Compound & Symmetry & Case & Theory & Surface energy [J/m²] \\
\hline
orthorhombic Ag$_2$GeSbS$_4$(110) & Pmn2$_1$, no. 31 & 10.3 Å thick film & PET-OMAD-S (machine-learned potential) & 0.09 \\